Computed values

Within hybrid DFT (HSE06), Pt on Sb's site in stibnite Sb2S3 (space group Pnma) (on the 4c site with 5 S neighbours at a mean 2.70 Å) (remark: this charge state isn't settled) is found to have a minimum Pt–S interatomic distance in charge state -3 of 2.26 Å and an off-centre displacement of the Pt atom at charge -3 of 1.40 Å.